Computed values

Task: estimate the HSE result for TiTa3Mo4 (P4/mmm).
Answer: density of states within about 0.4 eV of the Fermi energy 0.859 states/eV per atom

Q: What does r²SCAN give for O$_\text{S}$ in orthorhombic CoAsS (cobalt sulfarsenide) (Pmn2$_1$) (1-in-8 replacement)?
A: The density of states within about 0.4 eV of the Fermi energy is 0.076 states/eV per atom.

Q: What does HSE give for Va$_\text{Rh}$ (q = 0) in tetragonal Rh$_2$Mg$_2$Sr (I4/mmm) (25-atom supercell)?
A: The density of states within about 0.4 eV of the Fermi energy is 0.327 states/eV per atom.

Task: estimate the rev-vdW-DF2 result for Mo$_\text{Hf}$ (12-fold site) in tetragonal Hf$_5$Te$_4$ (I4/m) (Mo doping level: 20%).
Answer: density of states within about 0.4 eV of the Fermi energy 0.509 states/eV per atom